Compound	Space group	Case	Theory	Work function Φ [eV]
gallium germanide Ga8Ge	Fmmm	(011) facet, top layer 3 Ga, then 3 Ga	r²SCAN	4.33
sulvanite-type copper vanadium telluride	-	(111) facet, top layer 3 Cu, then 4 Te	r2SCAN+rVV10	5.56
nickel tantalum sulfide Ni2Ta9S6	P-62m	(21-30) facet, top layer S, then Ta, S, S (out of Ta2S), Ta, a half layer of Ta, Ta (out of TaS), S, Ni and Ta	r²SCAN	4.50
Mn3Co	Immm	(011) surface, ending in half a plane of Mn over Mn and Co	r²SCAN	3.90
intermetallic Ca2NiRhSn4	Amm2	(001) facet, top layer Ca, then 2 Sn and Rh	r²SCAN	2.84
NdMnGeH	P4/nmm	(102) facet, top layer MnH, then Ge	r²SCAN	3.46
Ca2PdZn2	Immm	(101) surface, ending in 2 Zn over Ca	r²SCAN	4.00
intermetallic LaPt2In	P63/mmc	(0001) facet, top layer a half layer of Pt, then In	r²SCAN	4.26
intermetallic Mg17GaAl11	Cm	(110) facet, top layer 2 Mg, then GaAl	r²SCAN	3.77
potassium europium palladium oxide KEuPdO3	C2/m	(201) facet, top layer O, then Eu	r²SCAN	3.89
intermetallic TmCd2	P6/mmm	(0001) facet, top layer Tm, then 2 Cd	r²SCAN	2.83
NaIn	Fd-3m	(111) surface, ending in Na over In	r²SCAN	2.57
intermetallic Cu2AuGa	Pmmn	(100) facet, top layer Cu2AuGa, then Cu2AuGa	r²SCAN	4.85
intermetallic ScTiRu2	Fm-3m	(111) facet, top layer a half layer of Sc, then Ru	r²SCAN	3.55
intermetallic Sc2Ni	Fd-3m	(100) facet, top layer 4 Sc, then Sc	r²SCAN	3.13
intermetallic HfFe4Al8	I4/mmm	(110) facet, top layer a half layer of Fe, then 2 Al	r²SCAN	4.24
strontium niobium oxide Sr3Nb4O12	Im-3	(211) facet, top layer 2 O (out of 3 O), then SrNb2O (out of SrNb2O2) and 3 O	r²SCAN	3.79
Mg3Ti2Al18	Fd-3m	(111) surface, ending in 3 Al over 3 Al and 6 Al	r²SCAN	4.50
Sr2InAl3	Cm	(001) surface, ending in Sr over In	r²SCAN	2.89
lanthanum platinum boride LaPt2B	P6222	(0001) facet, top layer LaPt2, then B	r²SCAN	3.35
Hf2ZrPtAu2Al3	Amm2	(010) surface, ending in Al over ZrPtAl	r²SCAN	4.06
Zr2TiAl	Fm-3m	(111) surface, ending in half a plane of Al over Zr	r²SCAN	3.79
barium iron phosphide BaFe2P2	I4/mmm	(101) facet, top layer P, then Fe	r²SCAN	4.34
calcium zinc germanide CaZnGe	P-6m2	(0001) facet, top layer a half layer of Ca, then ZnGe	r²SCAN	1.62
intermetallic EuSn3	Pm-3m	(100) facet, top layer a half layer of EuSn, then 2 Sn	r²SCAN	2.72
intermetallic CaPt2Al2	I4/mmm	(101) facet, top layer Al, then Pt	r²SCAN	4.40
Nb6MnRh	Pm-3	(110) surface, ending in 2 Nb over MnRh	r²SCAN	3.74
intermetallic Ti6InSn	Amm2	(001) facet, top layer Sn, then Ti	r²SCAN	4.37
indium bismuth telluride In3BiTe	P21/m	(001) facet, top layer In, then Te	r2SCAN+rVV10	4.21
MnCu4Sn	F-43m	(100) surface, ending in half a plane of Mn over 2 Cu	r²SCAN	4.01
titanium gallium carbide Ti5Ga2C3	R-3m	(0001) facet, top layer Ti, then C	r²SCAN	4.74
L10 FeNi	-	(100) facet, top layer Fe, then Ni	r²SCAN	3.87